{"formula": "Cu", "sg": "Fm-3m, no. 225", "case": "Mn solute atom at the (100) surface, unreconstructed, with the step along [011], on the vicinal (9 -1 1) surface with terraces 11.4 Å wide, one Mn per 7.6 Å of step", "xc": "r²SCAN+rVV10 on rescaled PBEsol geometries", "remark": "not checked against measurements; a single point with large forces left, so relaxing it would change the energy", "step binding energy (most stable step site vs. most stable terrace site, positive if the step is favored) [eV]": -0.06, "change in step formation energy per unit length when Mn moves from a terrace site to a step site [meV/Å]": 8, "log₁₀ of the step/terrace Boltzmann population ratio per site at 25 °C (lowest-energy site of each, dilute limit)": -1.0, "log₁₀ of the step/terrace Boltzmann population ratio per site at 200 °C (lowest-energy site of each, dilute limit)": -0.6, "log₁₀ of the step/terrace Boltzmann population ratio per site at 400 °C (lowest-energy site of each, dilute limit)": -0.4}